Computed values

Experiment gives LaGaO3 (Pnma) a band gap of 4.4 eV (orthorhombic perovskite).
Q: What does HSE06 give for orthorhombic LaGaO3 [#62]?
A: The calculated band gap E_g is 5.45 eV.

Task: estimate the AM05 result for Zn2MoO4(SeO3) [#4].
Answer: calculated band gap E_g 3.77 eV